{"compound": "SnSiO4", "space_group": "Cmmm", "method": "PET-OMAD-S (machine-learned potential)", "Hill shear modulus [GPa]": 127.1, "polycrystalline Young's modulus (Hill) [GPa]": 323.7, "Poisson's ratio from the Hill-averaged bulk and shear moduli": 0.274, "longitudinal acoustic velocity (polycrystalline average) [km s⁻¹]": 8.331, "transverse sound velocity vt of the polycrystalline aggregate [km s⁻¹]": 4.651, "elastic Debye temperature θD [K]": 717.2}
{"compound": "BaPbWO6", "space_group": "P312", "method": "DFT (PBEsol)", "remark": "doubtful", "hole effective mass mh* harmonically averaged over directions [m0]": 2.828}
{"compound": "Ti2AlN MAX phase", "system": "uniaxial strain ε = +1% along [1-100]", "method": "hybrid DFT (HSE06)", "computed band-gap energy [eV]": 0.00, "measured": "unstrained Ti2AlN (MAX phase, P63/mmc): band gap 0 eV (a metal, no gap)"}
{"compound": "PtAg", "space_group": "P-3m1", "method": "r²SCAN+SOC", "cell volume per atom [Å³ per atom]": 16.1}
{"compound": "Li3SbSe2Te2", "space_group": "Cmm2", "method": "DFT (LDA)", "remark": "doubtful", "hole effective mass mh* harmonically averaged over directions [m0]": 1.082}
{"compound": "Cs4Br3I", "space_group": "Cmmm", "system": "at the lattice parameters of Fr4Br3I", "method": "hybrid DFT (HSE06)", "computed band-gap energy [eV]": 4.87}
{"compound": "Ag3Al", "space_group": "Pm-3m", "method": "optB88-vdW", "D(E) averaged from about 0.2 eV below to about 0.2 eV above EF [states/eV per atom]": 0.309, "average vF [10⁵ m/s]": 11.43}
{"compound": "Ca3Zn", "space_group": "Pm-3m", "system": "on the lattice of Ca3Mg", "method": "PBEsol+D3(BJ)", "D(E) averaged from about 0.2 eV below to about 0.2 eV above EF [states/eV per atom]": 1.241}
{"compound": "Sc2SbAsO6", "space_group": "R3m", "method": "MACE-MPA-0 (machine-learned potential)", "remark": "without LO-TO splitting", "highest-frequency Γ mode without LO–TO splitting [cm^-1]": 703}
{"compound": "NbV3Ni8", "space_group": "Immm", "method": "hybrid DFT (HSE06)", "cell volume per atom [Å³ per atom]": 11.6}
{"compound": "CdBe3S3Se", "space_group": "Pmm2", "method": "PBEsol+D3(BJ)-ATM", "computed band-gap energy [eV]": 2.38}
{"compound": "ZrNb2Si2", "space_group": "P4/mbm", "method": "rVV10", "cell volume per atom [Å³ per atom]": 17.0}